Q: What does GFN1-xTB (tight binding) give for Al₄PAs₃ in Pmm2, orthorhombic?
A: The Debye temperature from elastic wave velocities is 352.9 K.

Q: What does DFT-LDA give for Ni₃Mn₃SbP₂ in P6̄, hexagonal?
A: The electronic density of states near the Fermi level (within about 0.2 eV) is 0.715 states/eV per atom, the spin polarisation in the vicinity of the Fermi level is -61.76 % and the highest spin magnetic moment among all atomic sites is 2.248 μ_B.

Q: What does PET-OMat-S (machine-learned potential) give for SrLi₄ in P6₃/mmc, hexagonal (+2.4% uniaxial strain parallel to [0001])?
A: The strain energy per atom is 0.825 meV atom⁻¹ and the axial stress under uniaxial loading (tensile positive) is 0.409 GPa.

Q: What does HSE06@PBE give for Al₃Ga₅N₈ in Cm, monoclinic ((001) plane strained biaxially by +2.4%, remaining dimensions unchanged)?
A: The computed electronic band gap is 3.37 eV.